{"compound": "monoclinic ZrO2", "space_group": "P2_1/c", "system": "Ti_Zr-Sc_Zr, charge 0, spin 1/2, about C1 symmetry, nucleus: Zr with 7 O at 2.04 to 2.26 Å, 2.18 Å from the atom with the most spin", "method": "r²SCAN on HSE06 geometries", "remark": "a lower, rearranged state exists; the isotropic part is numerically unsure by about 3 MHz; the isotropic part lacks core polarization; in a test radical the isotropic part was over 25% off the all-electron value", "isotropic component of the ⁹¹Zr hyperfine tensor [MHz]": 9.63}
{"compound": "HfZrO4", "space_group": "Pc", "system": "H_i-Al_Hf, polar orthorhombic phase, Hf and Zr in alternate (001) planes, charge -1, spin 1/2, about C1 symmetry, nucleus: Zr with 7 O at 2.07 to 2.25 Å, 3.54 Å from the atom with the most spin", "method": "PBEsol on HSE06 geometries", "remark": "hardly checked against measurements for such a metal; this charge is never the stable one; much of the isotropic part may be the PAW potential's error; the isotropic part is numerically unsure by about 3 MHz; the orbital term is left out, and may be large; the isotropic part lacks core polarization", "isotropic component of the ⁹¹Zr hyperfine tensor [MHz]": -12.0}